DFT results

r²SCAN+rVV10 predicts that Sr-doped polar orthorhombic ZrO$_2$ (Pca2₁) with Sr on 3.12% of cation sites and charge-compensating vacancies on 1.56% of O sites ((111) film at +1% biaxial strain, one quasi-random Zr31SrO63 cell) has a Born effective charge Z* of Sr (average) of 2.64 e, a Born effective charge Z* of Zr (average) of 5.34 e and a Born effective charge Z* of O (average) of -2.67 e.